Computed values

Compound, Symmetry, Method, Undoped Seebeck coefficient with scattering by density of states (900 K) [μV/K]
GaSe2, "P-1, #2", HSE06+SOC, -738